Calculated properties

Within LAK with a full core hole on r2SCAN geometries, an O atom (of a hydroxyl; neighbours Zn at 2.02 Å (which has 4 O), Zn at 2.05 Å (4 O), In at 2.30 Å (6 O); H at 0.993 Å; 0.99 Å from the defect) at interstitial H (charge +1; as a hydroxyl; nearest metals Zn at 2.3 Å, Zn at 2.4 Å, In at 2.7 Å, In at 2.8 Å and Ga at 2.9 Å) in non-crystalline In–Ga–Zn oxide with [In]:[Ga]:[Zn] = 4:2:3 (1 eV broadening, energy scale calibrated to ZnO's measured peak) (remark: not checked against measurements; a learned potential made the glass; the structure isn't a minimum in HSE06; includes a lasting rearrangement of the glass) is found to have a height of the only peak in the O K-edge absorption cross-section of 1.16 Mb.
Within ωB97M-V/C-PCM//B3LYP-D4, the Si(NH$_2$)F$_2$-NHSiH$_3$ + H$_3$PO$_4$ reaction in water (Si–N bond breaking, silicon nitride cluster model) (3 further explicit waters, etchant at 1 mol/L, associative path) (remark: this method missed its lab check) is found to have a ΔG$_{RC}$ relative to isolated reactants (T = 25 °C) of 26.1 kJ/mol, a G(first intermediate, adduct) − G(separated reactants) at 25 °C of -30.2 kJ/mol, a ΔG of TS2 vs. separated reactants (Si–O formation, 25 °C) of -0.4 kJ/mol, a ΔG(IM2) relative to isolated reactants (adduct, T = 25 °C) of -16.8 kJ/mol, a free energy of adduct intermediate IM3 with respect to the isolated reactants at 25 °C of -38.7 kJ/mol and a free energy of the adduct INT4 relative to the isolated reactants at 25 °C of -68.1 kJ/mol.
Within HSE06-D3(BJ)//r2SCAN+rVV10, the etch step (*Si)Si(OH)3 + H2O(g) + NH3(g) → *SiH + NH3(g) + Si(OH)4(g) (H2O breaking the last Si-Si back bond, with NH3 as the proton's relay; once the site has reacted with 2 H2O) on Si(100)-(2×1), with one H on each dimer atom (1.18 nm² cell) (remark: r2SCAN+rVV10 missed its lab check on barriers) is found to have a ΔE‡ relative to the adsorbed state of 0.66 eV, a ΔE$_{TS}$ (relative to the separated reactants) of -0.33 eV, a barrier for the reverse step, starting from the adsorbed products of 1.25 eV and a largest cumulative energy rise from any state to a later one on the reaction and desorption pathway of 0.70 eV.
the reactant complex of the gas-phase ligand exchange Cu(acac)2 + AlCl3 → Cu(acac)Cl + Al(acac)Cl2 (doublet; acac: acetylacetonate) was studied in PBE0-D3(BJ)//ωB97X-D3(BJ) (remark: not checked against measurements), where its 298 K enthalpy referenced to the isolated reactants equals -161.7 kJ/mol.